Calculated properties

## cation-deficient wurtzite Zn0.67Mg0.33O with 2.08% of cation sites vacant to compensate Ce on 2.08% of cation sites, fully relaxed, single Zn30Mg16CeO48 SQS
r2SCAN+rVV10 results
mean Bader net atomic charge on cerium: 2.33 e

## Pca2₁ HfO2 with 6.25% Ce on the cation sites, polar-phase (001) in-plane lattice, ε_∥ = +1%, this phase in its lowest-energy epitaxial orientation, single quasirandom Hf30Ce2O64 supercell
r2SCAN+rVV10 results
mean Bader net atomic charge on cerium: 2.41 e
mean Bader net atomic charge on hafnium: 2.73 e
mean Bader net atomic charge on oxygen: -1.36 e